Formula	Space group	System	Functional	Remark	Result	experimental value
intermetallic BaMgZn2	#38	-	HSEsol	-	density of states within about 0.2 eV of the Fermi level 0.468 states/eV per atom; mean Fermi velocity 6.147 10⁵ m/s	-
intermetallic Mg3Ru2Ag	#123	-	DFT (r2SCAN)	-	density of states within about 0.2 eV of the Fermi level 0.396 states/eV per atom; spin polarisation near the Fermi level -9.97 %; largest spin moment on one atom 0.979 μB; Drude plasma energy (mean over directions) 4.775 eV; Drude plasma energy (in the basal plane) 4.630 eV; Drude plasma energy (along c) 5.054 eV	-
intermetallic ScPd2Ag	#123	-	MS2	-	density of states within about 0.2 eV of the Fermi level 0.234 states/eV per atom; mean Fermi velocity 3.400 10⁵ m/s	-
intermetallic Sc3Sn	#194	-	r2SCAN+rVV10	-	density of states within about 0.2 eV of the Fermi level 1.640 states/eV per atom	-
intermetallic Ta2Nb3	#69	-	TM	-	density of states within about 0.2 eV of the Fermi level 1.443 states/eV per atom	-
intermetallic Fe5Al3	#229	-	hybrid DFT (HSE06)	-	density of states within about 0.2 eV of the Fermi level 0.394 states/eV per atom; spin polarisation near the Fermi level -46.48 %; largest spin moment on one atom 3.191 μB	-
ZrAuCl6	P-1	-	MS-B86bl	-	density of states within about 0.2 eV of the Fermi level 0.559 states/eV per atom	-
intermetallic Ti2NiAu	#99	+2.4% equibiaxial strain in (100), other strain components zero	DFT (PBEsol)	-	density of states within about 0.2 eV of the Fermi level 0.791 states/eV per atom; mean Fermi velocity 2.788 10⁵ m/s; energy relative to the unstrained cell 17.59 meV/atom; mean in-plane stress, positive in tension 7.498 GPa	-
VPd3Au2	Cmmm	-	optB86b-vdW	not the ground state	density of states within about 0.2 eV of the Fermi level 0.954 states/eV per atom; spin polarisation near the Fermi level 49.71 %; largest spin moment on one atom 1.491 μB	-
ZrTe	P-6m2	+0.8% biaxial strain in the (10-10) plane	rSCAN	-	density of states within about 0.2 eV of the Fermi level 0.144 states/eV per atom; energy relative to the unstrained cell 1.583 meV/atom; mean in-plane stress, positive in tension 1.366 GPa	-
yttrium scandium germanide YScGe	#129	-	r2SCAN+SOC	-	density of states within about 0.2 eV of the Fermi level 0.722 states/eV per atom	-
intermetallic TiPdCu	#107	-	DFT-LDA	-	density of states within about 0.2 eV of the Fermi level 0.652 states/eV per atom; mean Fermi velocity 2.741 10⁵ m/s	-
intermetallic RhIn	#194	same cell size and shape as PdIn	hybrid DFT (HSE06)	-	density of states within about 0.2 eV of the Fermi level 0.442 states/eV per atom	-
Ta2NbCN2	#6	-	DFT (r2SCAN)	-	density of states within about 0.2 eV of the Fermi level 0.212 states/eV per atom; Drude plasma energy (mean over directions) 3.622 eV; resistivity times mean free path, ρλ (mean over directions) 20.70 10⁻¹⁶ Ω m²	-
Nb2TaMo	Pmmm	on the lattice of Nb2WMo	WC	-	density of states within about 0.2 eV of the Fermi level 1.133 states/eV per atom; mean Fermi velocity 5.413 10⁵ m/s	-
intermetallic HfMoZn4	#216	-	HSE12	-	density of states within about 0.2 eV of the Fermi level 0.309 states/eV per atom	-
C2GeSi7	#160	-	DFT-LDA	-	density of states within about 0.2 eV of the Fermi level 0.130 states/eV per atom	-
GeSb2Se2Te2	#166	+1% (10-10) biaxial strain	DFT (PBEsol)	-	density of states within about 0.2 eV of the Fermi level 0.128 states/eV per atom; energy relative to the unstrained cell 1.586 meV/atom; mean in-plane stress, positive in tension 0.919 GPa	-
Mg2ZrN2	P-3m1	-2% uniaxial strain along [0001]	DFT (PBEsol)	-	density of states within about 0.2 eV of the Fermi level 0.249 states/eV per atom; energy relative to the unstrained cell 3.595 meV/atom; uniaxial stress, positive in tension -4.312 GPa	-
intermetallic MnAgZnIn	#99	-	hybrid DFT (HSE06)	doubtful: it relaxed to a cell whose proportions differ from the given one's by over 8%	density of states within about 0.2 eV of the Fermi level 0.284 states/eV per atom; spin polarisation near the Fermi level -14.25 %; largest spin moment on one atom 4.278 μB	-
Ti2PdCoZn2In2	#115	-	r2SCAN+rVV10	-	density of states within about 0.2 eV of the Fermi level 0.334 states/eV per atom	-
chromium iridium telluride CrIrTe	#63	-	rVV10	-	density of states within about 0.2 eV of the Fermi level 0.432 states/eV per atom	-
niobium molybdenum silicide NbMo4Si	#38	ε_[001] = +2%, uniaxial	DFT (r2SCAN)	-	density of states within about 0.2 eV of the Fermi level 0.789 states/eV per atom; energy relative to the unstrained cell 4.334 meV/atom; uniaxial stress, positive in tension 4.568 GPa	-
intermetallic NbCu2	#191	-	HISS+SOC	-	density of states within about 0.2 eV of the Fermi level 0.175 states/eV per atom; mean Fermi velocity 7.314 10⁵ m/s	-
tin silicide Sn7Si	#160	+0.75% (11-20) biaxial strain	DFT (r2SCAN)	-	density of states within about 0.2 eV of the Fermi level 0.046 states/eV per atom; energy relative to the unstrained cell 1.148 meV/atom; mean in-plane stress, positive in tension 0.715 GPa	-
In4NP2Sb	#156	-	DFT-LDA	-	density of states within about 0.2 eV of the Fermi level 0.124 states/eV per atom	-
intermetallic MoRh	#187	-	hybrid DFT (HSE06)	-	density of states within about 0.2 eV of the Fermi level 0.707 states/eV per atom; mean Fermi velocity 5.854 10⁵ m/s	-
Ta2Mn3Si	R-3m	-	hybrid DFT (HSE06)	-	density of states within about 0.2 eV of the Fermi level 0.449 states/eV per atom; spin polarisation near the Fermi level 34.68 %; largest spin moment on one atom 3.644 μB	-
HfAs2 (hafnium diarsenide)	#129	-	DFT (r2SCAN)	-	density of states within about 0.2 eV of the Fermi level 0.305 states/eV per atom	-
calcium hafnium vanadium nitride Ca2HfVN4	#10	-	BEEF-vdW	-	density of states within about 0.2 eV of the Fermi level 0.455 states/eV per atom	-
gold ruthenium bromide Au2RuBr6	#148	same cell size and shape as Ag2RuBr6	DFT (r2SCAN)	-	density of states within about 0.2 eV of the Fermi level 0.721 states/eV per atom; spin polarisation near the Fermi level -56.80 %; largest spin moment on one atom 0.698 μB	-
MnAl (manganese aluminum)	#123	-	rVV10	-	density of states within about 0.2 eV of the Fermi level 0.988 states/eV per atom; mean Fermi velocity 2.725 10⁵ m/s; spin polarisation near the Fermi level -81.13 %; largest spin moment on one atom 1.815 μB	MnAl (τ, P4/mmm): ordered moment = 1.94 μB (for Mn)